1. Fe2In (space group Cmmm), on the lattice of Fe2Al: DFT-PBE DOS within ~0.4 eV of EF 0.807 states/eV per atom, maximum local spin moment 1.982 μB